Computed values

## Pt2Au2Cu3 in P-1, (010) facet, d_slab = 10.7 Å
vdW-DF3-opt1 results
density of states within about 0.2 eV of the Fermi level: 0.451 states/eV per atom

## YPt3P in I4mm, (100) facet, d_slab = 5.9 Å
GGA-PBEsol results
calculated band gap: 0.00 eV

## CuMoO4 in Cmcm
r2SCAN+rVV10 results
largest spin moment on one atom: 0.709 μB

## chalcopyrite AgAlTe2, Bi incorporated on the Al sublattice, 1 out of 8
r2SCAN-L results
remark: doubtful: it includes the strain energy of another functional's geometry
substitution energy: 1.63 eV

## BaCoGa4 in Pmma, Ni incorporated on the Co sublattice, 1 out of 4
LDA results
remark: doubtful: it includes the strain energy of another functional's geometry
substitution energy: -0.20 eV

## ordered Ga0.375Al0.625P in R3m, neutral Ga monovacancy (site 3 of 3), supercell size: 48 atoms
WC results
remark: doubtful: the moment doesn't fit the electron count, so bands are partly filled on this k-mesh
net spin moment of the cell: 0.750 μB
largest spin moment on one atom: 0.481 μB

## Mg9AlPd4Cu2 in Cm, middle dopant pair
r²SCAN results
lattice constant a: 11.18 Å
lattice constant b: 8.771 Å
lattice constant c: 10.84 Å
shortest distance between the two Al atoms: 4.167 Å

## AlB2-type CrB2 in P6/mmm, Al incorporated on the Cr sublattice, doped with 12.5% aluminum
AM05 results
density of states within about 0.4 eV of the Fermi level: 0.638 states/eV per atom
spin polarisation near the Fermi level: 40.27 %
net spin moment of the cell: 8.12 μB
largest spin moment on one atom: 1.319 μB

## Na4InBr5 in I4/m, (100) facet, d_slab = 9.6 Å
sX-LDA results
ionization potential: 5.42 eV

## CaZnSi in P6_3/mmc, neutral Zn-on-Ca antisite defect, supercell size: 24 atoms
r²SCAN results
remark: doubtful: the average over energy may be far from the value at the Fermi level itself, and can even change the other way
density of states within about 0.4 eV of the Fermi level: 0.186 states/eV per atom

## PdPt3Ge2 in Pmc2_1, (110) facet, d_slab = 9.9 Å
r2SCAN+SOC results
density of states within about 0.2 eV of the Fermi level: 0.351 states/eV per atom

## MgTiIrPt in I-4m2, Ni incorporated on the Pt sublattice, 1 out of 8
HSE results
density of states within about 0.4 eV of the Fermi level: 0.228 states/eV per atom